Simulation summary

PBEsol gives a film, in (100) orientation, of Sc3SiSe (about 15 Å thick (on the ordered crystal's own axes), with Y for the outermost Sc) a work function of 2.89 eV.